Calculations on MoTi$_4$C$_5$ (R$\bar{3}$m, rhombohedral) (+1% uniaxial deformation along [0001]) with rev-vdW-DF2 yield a density of states within about 0.2 eV of the Fermi energy of 0.248 states/eV per atom.
Calculations on Pt$_3$TiSi$_4$ (Pm, monoclinic) ((001) biaxial strain, ε = +3%) with PBE (remark: doubtful: the average over energy may be far from the value at the Fermi level itself, and can even change the other way) yield a density of states within about 0.2 eV of the Fermi energy of 0.572 states/eV per atom.
With PBEsol, we obtain for Cu2NiSn (Amm2) a density of states within about 0.2 eV of the Fermi energy of 0.435 states/eV per atom.
Calculations on a sheet of SnTiS$_2$Se$_2$ (lattice fixed to that of HfSnS$_2$Se$_2$) with LDA yield a density of states within about 0.2 eV of the Fermi energy of 0.306 states/eV per atom.
With PBE, we obtain for Ti2HfCN2 (P3m1) a density of states within about 0.2 eV of the Fermi energy of 0.354 states/eV per atom.
Calculations on CoRuBr$_6$ (P$\bar{3}$1m, trigonal) with r2SCAN+rVV10 (remark: doubtful) yield a density of states within about 0.2 eV of the Fermi energy of 0.751 states/eV per atom and a degree of spin polarisation around E$_F$ of -33.41 %.
Calculations on Bi$_2$PbAu$_2$ (Cmcm, orthorhombic) (lattice fixed to that of Au$_2$PbSb$_2$) with optB88-vdW yield a density of states within about 0.2 eV of the Fermi energy of 0.541 states/eV per atom.
Calculations on V$_2$SSe$_2$Te (P3m1, trigonal) with PBE+D3(BJ) yield a density of states within about 0.2 eV of the Fermi energy of 0.512 states/eV per atom, a degree of spin polarisation around E$_F$ of -46.10 % and a highest spin magnetic moment among all atomic sites of 0.848 Bohr magnetons.
Calculations on FeB-type titanium monosilicide (Pnma, orthorhombic) with WC yield a density of states within about 0.2 eV of the Fermi energy of 0.288 states/eV per atom.
With LDA, we obtain for SbVCl$_4$I$_4$ (Pmmm, orthorhombic) (shear strain of +1.5% between the [100] and [001] directions) a density of states within about 0.2 eV of the Fermi energy of 0.447 states/eV per atom, a degree of spin polarisation around E$_F$ of 45.71 %, a highest spin magnetic moment among all atomic sites of 0.912 Bohr magnetons, a strain energy per atom of 0.393 meV/atom and a shear stress of 0.298 GPa.
With WC, we obtain for Al$_2$CuCo (P4/mmm, tetragonal) (under an applied pressure of 8 GPa) a density of states within about 0.2 eV of the Fermi energy of 0.427 states/eV per atom, an average Fermi velocity of 5.141 10⁵ m/s, a degree of spin polarisation around E$_F$ of 2.68 % and a highest spin magnetic moment among all atomic sites of 0.373 Bohr magnetons.
With rSCAN, we obtain for NbTiN$_2$ (C2/m, monoclinic) (+0.75% uniaxial deformation along [010]) a density of states within about 0.2 eV of the Fermi energy of 0.398 states/eV per atom, a strain energy per atom of 0.530 meV/atom and a longitudinal stress in uniaxial tension (+) or compression (−) of 2.745 GPa.
Calculations on NiPtZr$_2$ (Amm2, orthorhombic) ((001) biaxial strain, ε = +1.5%) with PBE yield a density of states within about 0.2 eV of the Fermi energy of 0.682 states/eV per atom and an average Fermi velocity of 3.310 10⁵ m/s.
Calculations on WC-type niobium mononitride (P$\bar{6}$m2, hexagonal) with rSCAN yield a density of states within about 0.2 eV of the Fermi energy of 0.089 states/eV per atom.
Calculations on Ag (Fm-3m) with PBE+SOC yield a density of states within about 0.2 eV of the Fermi energy of 0.261 states/eV per atom and an average Fermi velocity of 14.42 10⁵ m/s.
With WC, we obtain for MoSi2-type AlAu$_2$ (under an applied pressure of 8 GPa) a density of states within about 0.2 eV of the Fermi energy of 0.230 states/eV per atom and an average Fermi velocity of 11.62 10⁵ m/s.
Calculations on Al$_2$TaTi (Pmmm, orthorhombic) with r2SCAN yield a density of states within about 0.2 eV of the Fermi energy of 0.550 states/eV per atom and an average Fermi velocity of 4.594 10⁵ m/s.
Calculations on NiTi$_5$BSi$_2$ (Amm2, orthorhombic) ((001) biaxial strain, ε = -1%) with LDA yield a density of states within about 0.2 eV of the Fermi energy of 0.950 states/eV per atom.
With WC, we obtain for MnCrTe$_2$ (P4/mmm, tetragonal) a density of states within about 0.2 eV of the Fermi energy of 0.506 states/eV per atom, an average Fermi velocity of 5.677 10⁵ m/s, a degree of spin polarisation around E$_F$ of 24.85 % and a highest spin magnetic moment among all atomic sites of 4.181 Bohr magnetons.
With r2SCAN, we obtain for β-Sn (I41/amd) a density of states within about 0.2 eV of the Fermi energy of 0.447 states/eV per atom, an average Fermi velocity of 13.26 10⁵ m/s, a G$_H$ of 22.67 GPa, an isotropic Young's modulus in the Voigt–Reuss–Hill (VRH) scheme of 59.75 GPa, an elastic tensor component C$_{11}$ of 77.68 GPa and an elastic tensor component C$_{12}$ of 56.42 GPa. Measurements on it find a shear modulus of 18.4 GPa (cast), a Young's modulus of 45 GPa (293 K), a C11 of 72 GPa (β (white tin), tetragonal, single crystal, 301 K, adiabatic) and a C12 of 61.56 GPa (white tin, single crystal, 288 K).
With AM05, we obtain for Pt$_7$Li (Fm$\bar{3}$m, cubic) a density of states within about 0.2 eV of the Fermi energy of 1.053 states/eV per atom.
With r2SCAN+SOC, we obtain for GaIn$_2$P$_2$Sb (I4mm, tetragonal) (remark: doubtful) a density of states within about 0.2 eV of the Fermi energy of 0.502 states/eV per atom.
With PBE+SOC, we obtain for Se (Pm-3m) a density of states within about 0.2 eV of the Fermi energy of 0.532 states/eV per atom and an average Fermi velocity of 14.67 10⁵ m/s.
Calculations on VRuLa$_2$O$_6$ (P4/mmm, tetragonal) with r2SCAN (remark: doubtful) yield a density of states within about 0.2 eV of the Fermi energy of 0.455 states/eV per atom and a highest spin magnetic moment among all atomic sites of 0.362 Bohr magnetons.
With WC, we obtain for TiCr2Ge6 (C222) a density of states within about 0.2 eV of the Fermi energy of 0.458 states/eV per atom, a degree of spin polarisation around E$_F$ of -2.86 % and a highest spin magnetic moment among all atomic sites of 0.920 Bohr magnetons.
With PBE, we obtain for Ge$_3$C (P6$_3$mc, hexagonal) a density of states within about 0.2 eV of the Fermi energy of 0.182 states/eV per atom, a G$_H$ of 50.61 GPa, an isotropic Young's modulus in the Voigt–Reuss–Hill (VRH) scheme of 126.5 GPa, an elastic tensor component C$_{11}$ of 141.0 GPa, an elastic tensor component C$_{12}$ of 57.97 GPa and an elastic tensor component C$_{13}$ of 39.07 GPa.
Calculations on NiHfSi$_2$ (Pmma, orthorhombic) with BLYP yield a density of states within about 0.2 eV of the Fermi energy of 0.435 states/eV per atom.
With PBE, we obtain for a sheet of CuSnO$_2$ (+2.4% in-plane uniaxial strain perpendicular to the shortest lattice vector, other dimensions fixed) (remark: doubtful) a density of states within about 0.2 eV of the Fermi energy of 0.340 states/eV per atom and a strain energy per atom of 3.761 meV/atom.
Calculations on Ru$_3$LaSi$_2$ (P6/mmm, hexagonal) with PBEsol yield a density of states within about 0.2 eV of the Fermi energy of 0.920 states/eV per atom.
With PBE, we obtain for Ti$_2$CSi (Pmm2, orthorhombic) a density of states within about 0.2 eV of the Fermi energy of 0.570 states/eV per atom and an average Fermi velocity of 2.366 10⁵ m/s.
Calculations on Bi$_2$Cd (P6/mmm, hexagonal) (lattice fixed to that of TlBi$_2$) with PBE+SOC yield a density of states within about 0.2 eV of the Fermi energy of 0.633 states/eV per atom and an average Fermi velocity of 7.067 10⁵ m/s.
Calculations on RhFeGe (P$\bar{6}$2m, hexagonal) (shear strain of +6.75% between the [11$\bar{2}$0] and [1$\bar{1}$00] directions) with BLYP yield a density of states within about 0.2 eV of the Fermi energy of 0.745 states/eV per atom, a degree of spin polarisation around E$_F$ of -56.88 % and a highest spin magnetic moment among all atomic sites of 2.667 Bohr magnetons.